Computed values

With HSE06, we obtain for HfZr3Co4Ni4Zn4 [P-43m] (remark: doubtful: it includes the strain energy of another functional's geometry) a mixing enthalpy with respect to F-43m ZrCoNiZn and F-43m HfCoNiZn of 0.192 meV atom⁻¹.